First-principles data

Compound  Space group  Case  Functional  Result
ZrMoN2  P-6m2  neutral N vacancy, 36-atom cell, from the pure elements  MACE-MPA-0 (machine-learned potential)  formation energy 2.3 eV
AlN2Sc  Pmmn, no. 59  (010)-oriented surface, 6.5 Å thick  LDA  calculated smallest direct gap 1.135 eV
Al4As3Sb  P-43m, no. 215  -  r²SCAN  mean electron effective mass 0.20 m_e
zinc-blende BiGa  -  -  PBE  lattice constant a 6.452 Å
CSiSn2  R3m, no. 160  (11-20)-oriented surface, 3.8 Å thick  LDA  ionization energy 4.7 eV
N2ScY  P4/mmm, no. 123  -  PET-OMat-S (machine-learned potential)  shear modulus (Hill average) 130.3 GPa; Young's modulus (Hill average) 311.3 GPa; elastic constant C11 344.6 GPa; elastic constant C12 76.65 GPa; elastic constant C13 86.96 GPa; elastic constant C33 340.5 GPa
rock-salt AgCl  Fm-3m  (001) surface, 10.9 Å film  MACE-MPA-0+D3(BJ) (machine-learned potential)  surface energy 0.4 J/m2
Ge2O8ScTa  I-4, no. 82  -  PBEsol  volume 10 Å³/atom